Calculations on a (12$\bar{3}$4) slab of trigonal Ag1 Ga2 Sc3 (#164) with r2SCAN yield a work function of 3.6 eV. With r2SCAN, we obtain for a (21$\bar{3}$0) slab of hexagonal N1 Ta3 (#182) a work function of 3.7 eV. Calculations on a (101) slab of orthorhombic As2 Cu2 Th1 (#62) with r2SCAN yield a work function of 3.5 eV. Calculations on a (201) slab of orthorhombic Hf3 N2 Ta1 (#63) with r2SCAN yield a work function of 3.4 eV. Calculations on a (221) slab of triclinic Fe4 Ni3 (#2) with r2SCAN yield a work function of 4.9 eV. Calculations on a (11$\bar{2}$8) slab of hexagonal As2 Ca1 Gd1 Pd2 (#194) with r2SCAN yield a work function of 4.0 eV. Calculations on a (011) slab of monoclinic As1 Co2 Ge1 (#14) (NSP calculation) with PBEsol yield a work function of 4.9 eV. Calculations on a (21$\bar{3}$4) slab of rhombohedral Mg3 O6 Os1 (#148) with r2SCAN yield a work function of 5.1 eV. With r2SCAN, we obtain for a (103) slab of tetragonal Al2 Cu5 Pd1 (#123) a work function of 4.6 eV. With r2SCAN, we obtain for a (20$\bar{2}$1) slab of D019 MoRh$_{3}$ a work function of 4.9 eV. With r2SCAN, we obtain for a (013) slab of orthorhombic S1 Sb1 Sc2 (#62) a work function of 3.8 eV. Calculations on the (110) surface of B20 CoSi (P213) (no spin) with r2SCAN+rVV10 yield a work function of 5.1 eV. Experiment gives CoSi (P213) a work function of 4.87 eV (polycrystal). Calculations on the (100) surface of Mg7Pt2Au2 (Imm2) with r2SCAN yield a work function of 3.8 eV. With r2SCAN, we obtain for the (100) surface of α-NbO2 (I41/a) a work function of 3.9 eV. With r2SCAN, we obtain for the (211) surface of Nb2Si (I4/mcm) a work function of 4.3 eV. With r2SCAN, we obtain for a (10$\bar{1}$2) slab of Ti$_{2}$GaN MAX phase a work function of 3.6 eV. Calculations on the (110) surface of W2AlB2 (P4/mbm) with r2SCAN yield a work function of 4.3 eV. Calculations on a (170) slab of orthorhombic Cd2 La1 Pd1 (#63) with r2SCAN+rVV10 yield a work function of 3.3 eV. Calculations on the (010) surface of Sc7Ir2Te2 (Imm2) with r2SCAN yield a work function of 3.9 eV. Calculations on a (001) slab of tetragonal Bi1 Ca1 Sc1 (#129) with r2SCAN yield a work function of 2.2 eV. With r2SCAN, we obtain for a (10$\bar{1}$0) slab of hexagonal N1 Si3 Zr5 (#193) a work function of 4.3 eV. With r2SCAN, we obtain for a (100) slab of tetragonal Gd4 S3 Si1 (#139) a work function of 2.8 eV. With r2SCAN, we obtain for a (111) slab of cubic Mn (#229) a work function of 3.6 eV. As measured, Mn (I-43m) has a work function of 4.1 eV (photoelectric). With r2SCAN, we obtain for the (103) surface of Y2AlGe2Si (Pnma) a work function of 3.4 eV. Calculations on a (001) slab of monoclinic Sb3 Se4 (#12) with r2SCAN+rVV10 yield a work function of 4.7 eV. With r2SCAN, we obtain for a (31$\bar{3}$) slab of monoclinic Ga5 Mg5 Pd2 (#12) a work function of 3.8 eV. Calculations on the (013) surface of ZrTiCo (Pnma) (no spin) with r2SCAN yield a work function of 3.8 eV. Calculations on a (150) slab of orthorhombic Cu1 Ge4 Hf2 (#63) with LDA yield a work function of 4.7 eV. With r2SCAN, we obtain for the (11-20) surface of Sc4ZnAl3 (R-3m) a work function of 3.9 eV. With r2SCAN, we obtain for a (211) slab of tetragonal Cu4 Dy1 Zn2 (#139) a work function of 4.0 eV. With r2SCAN, we obtain for a (100) slab of orthorhombic Al1 Pd5 Sb1 (#62) a work function of 4.6 eV. With r2SCAN, we obtain for the (110) surface of SrW2O6 (Pnma) a work function of 3.7 eV.